Computed values

DFT (PBEsol) predicts that P substituting for S (3-fold site) in NaH2S2O4 (C2) (1 in 8) has a net spin magnetization integrated over the cell of 1 Bohr magnetons and a maximum local spin moment of 0.246 Bohr magnetons.

r2SCAN+rVV10 gives a neutral Ca vacancy in CaTlTeI (R3m, no. 160) (28-atom simulation cell) (remark: doubtful: the moment doesn't fit the electron count, so bands are partly filled on this k-mesh) a net spin magnetization integrated over the cell of 1.75 Bohr magnetons and a maximum local spin moment of 0.258 Bohr magnetons.

DFT-LDA predicts that a neutral Br vacancy (site 2 of 2) in Na2CdSnBr6 (R3, no. 146) (30-atom simulation cell) (remark: doubtful: the moment doesn't fit the electron count, so bands are partly filled on this k-mesh) has a net spin magnetization integrated over the cell of 0.532 Bohr magnetons and a maximum local spin moment of 0.301 Bohr magnetons.

DFT (PBEsol) predicts that C-site As in RbC2O2 (P-1, no. 2) (site fraction 1/12) (remark: doubtful: it relaxed to a cell whose proportions differ from the given one's by over 8%) has a net spin magnetization integrated over the cell of 0.999 Bohr magnetons and a maximum local spin moment of 0.146 Bohr magnetons.

TASK gives O-site H in Mg2GeO4 (Fd-3m, no. 227) (site fraction 1/32) a net spin magnetization integrated over the cell of 0.999 Bohr magnetons and a maximum local spin moment of 0.389 Bohr magnetons.

r2SCAN+rVV10 gives In-site Cd in ZnInNO (Pmc21, no. 26) (site fraction 1/8) (remark: doubtful: the moment doesn't fit the electron count, so bands are partly filled on this k-mesh) a net spin magnetization integrated over the cell of 0.754 Bohr magnetons and a maximum local spin moment of 0.168 Bohr magnetons.

DFT (r2SCAN) predicts that a neutral Cu vacancy in CaCu3Sn4O12 (Im-3) (40-atom cell) has a net spin magnetization integrated over the cell of 3 Bohr magnetons and a maximum local spin moment of 0.678 Bohr magnetons.

DFT (r2SCAN) predicts that Ag-site Ru in monoclinic Ag2CO3 (site fraction 1/12) has a net spin magnetization integrated over the cell of 3 Bohr magnetons.

DFT (PBEsol) gives Sb substituting for Ge in Zr2TiGeO8 (P2) (1 in 4) a net spin magnetization integrated over the cell of 1 Bohr magnetons and a maximum local spin moment of 0.142 Bohr magnetons.

DFT (PBEsol) gives a neutral H interstitial defect in RbTl3I4 (Cmmm, no. 65) (32-atom simulation cell) a net spin magnetization integrated over the cell of 1 Bohr magnetons.

PBEsol+SOC gives a neutral La vacancy in LaAlGeO5 (C2/c, no. 15) (32-atom simulation cell) a net spin magnetization integrated over the cell of 2.998 Bohr magnetons, a maximum local spin moment of 0.602 Bohr magnetons and a maximum absolute m_orb over all atomic sites of 0.002 Bohr magnetons.

DFT (PBEsol) predicts that Ni-site Fe in Ni2Zn3Ge (Fd-3m, no. 227) (site fraction 1/8) (remark: doubtful) has a net spin magnetization integrated over the cell of 1.746 Bohr magnetons.

WC gives Hf-site Lu in NaBiHf2O6 (C2/m, no. 12) (site fraction 1/6) a net spin magnetization integrated over the cell of 0.997 Bohr magnetons and a maximum local spin moment of 0.242 Bohr magnetons.

TASK gives a neutral Hg-on-S antisite (site 5 of 6) in Cd4HgZnS6 (P3m1) (36-atom cell) (remark: doubtful: the moment doesn't fit the electron count, so bands are partly filled on this k-mesh) a net spin magnetization integrated over the cell of 1.876 Bohr magnetons and a maximum local spin moment of 0.181 Bohr magnetons.

r2SCAN+rVV10 gives As-site Te in Ga6N2P3As (P3m1, no. 156) (site fraction 1/4) (remark: doubtful: the moment doesn't fit the electron count, so bands are partly filled on this k-mesh) a net spin magnetization integrated over the cell of 0.556 Bohr magnetons and a maximum local spin moment of 0.036 Bohr magnetons.

DD-r2SCANH gives neutral In on the P site (site 1 of 4) in In2GaP3 (Pmm2, no. 25) (24-atom simulation cell) (remark: doubtful: the moment doesn't fit the electron count, so bands are partly filled on this k-mesh) a net spin magnetization integrated over the cell of 1.5 Bohr magnetons and a maximum local spin moment of 0.234 Bohr magnetons.

r2SCAN+rVV10 predicts that a neutral native Ru interstitial in 6H-perovskite Ba3CaRu2O9 (30-atom simulation cell) (remark: not the ground state) has a net spin magnetization integrated over the cell of 8 Bohr magnetons and a maximum local spin moment of 1.343 Bohr magnetons.

DFT (r2SCAN) predicts that Sn-site Mn in Sn2TiO4 (P42/mbc, no. 135) (site fraction 1/8) has a net spin magnetization integrated over the cell of 5 Bohr magnetons and a maximum local spin moment of 4.067 Bohr magnetons.

DFT (r2SCAN) gives Sn substituting for V in Zn3V2O8 (Cmce) (1 in 4) a net spin magnetization integrated over the cell of 0.998 Bohr magnetons and a maximum local spin moment of 0.164 Bohr magnetons.

r2SCAN+D3(BJ) predicts that Te-site Bi in AgCd2AlTe4 (I-42m, no. 121) (site fraction 1/16) has a net spin magnetization integrated over the cell of 1 Bohr magnetons and a maximum local spin moment of 0.241 Bohr magnetons.

mBEEF gives a neutral As vacancy (next to 2 B and 2 Ga) in Ga3B2As5 (Imm2, no. 44) (50-atom simulation cell) a net spin magnetization integrated over the cell of 1 Bohr magnetons and a maximum local spin moment of 0.233 Bohr magnetons.

WC predicts that Co-site Ga in CoPtF6 (R-3, no. 148) (site fraction 1/4) has a net spin magnetization integrated over the cell of 8.013 Bohr magnetons and a maximum local spin moment of 2.654 Bohr magnetons.

DFT-LDA predicts that Si-site Bi (site 1 of 3) in CaSiO3-walstromite (site fraction 1/6) has a net spin magnetization integrated over the cell of 1 Bohr magnetons and a maximum local spin moment of 0.241 Bohr magnetons.

r2SCAN+rVV10 gives neutral vanadium on the In site (site 2 of 2) in VIn2AlO6 (R3, no. 146) (40-atom simulation cell) a net spin magnetization integrated over the cell of 10 Bohr magnetons and a maximum local spin moment of 1.667 Bohr magnetons.